Calculated properties

formula  space group  method  average volume per atom [Å³/atom]
ThCr4Al8  I4/mmm  r2SCAN  16.5